With transition-state theory on ωB97M-V//r²SCAN+rVV10, we obtain for HfCl4 adsorbed on a full inhibitor layer of methanesulfonic acid (bound by MeSO3H + NH2* → CH3SO3* + NH3; 3.4 per nm²) on a-Si3N4 with an areal density of 4.3 per nm² for NH2 and 4.3 per nm² for NH (lateral cell area 1.16 nm², under 10 Pa of gas) (remark: not checked against measurements; one patch of a glass that a learned potential made; the slab has a lower form; with estimated vibrations) a log10 of the equilibrium fractional coverage by the intact molecule, ignoring reactions (250 °C) of 0.0. Calculations on Y-doped wurtzite Al0.75Sc0.25N with Y on 8.33% of cation sites (film orientation (0001), +2% biaxial strain, Al32Sc12Y4N48 simulation cell, one quasi-random structure) with DFT-LDA (remark: the same calculation in r2SCAN+rVV10 missed its lab check) yield an electromechanical coupling kt² of 31.5 %. Calculations on the reaction O-H* + SiHCl3 → O-SiHCl2* + HCl on amorphous Al2O3 surface bearing 7.2 OH groups per nm² (1.11 nm² periodic slab model) with rev-vdW-DF2//r²SCAN+rVV10 (remark: r2SCAN+rVV10 missed its lab check on barriers; includes a surface proton's move; one patch of a glass that a learned potential made; other bonds change too; the slab has a lower form) yield an activation barrier (from the adsorbed state) of 0.17 eV. With HSE06 ΔSCF on r²SCAN geometries, we obtain for a Ga atom (neighbours O at 1.81, 1.93, 1.97, 1.98 and 2.00 Å; nearest metal Zn at 3.09 Å; 3.71 Å from the defect) at interstitial H (charge +1; as a hydroxyl; nearest metals Zn at 2.4 Å, Zn at 2.5 Å, In at 2.7 Å, Ga at 2.7 Å and Zn at 2.8 Å) in InGaZnO4 (amorphous, quench rate = 3 K/ps) (remark: not checked against measurements; a learned potential made the glass; includes a lasting rearrangement of the glass; without the cell's charged background, about 0.2 eV higher per unit of positive charge) a core-level Ga 2p binding-energy shift (relative to its element's mean in the defect-free film) of -0.58 eV.